r²SCAN run on orthorhombic CuAu14Ga in Amm2 finished: enthalpy of formation = -0.01 eV per atom
r2SCAN+U+rVV10 run on monoclinic CsLiMnCl4 in P21/m finished: conduction-band density-of-states effective mass = 2.1 m_e, CB effective density of states at 300 K = 7.5e+19 cm^-3, separation between the lowest conduction band and the next one of the same spin = 0.05 eV, hole effective mass mh* = 2.8 m_e, hole DOS mass mdh = 6.3 m_e, 300 K effective density of valence-band states NV = 4e+20 cm^-3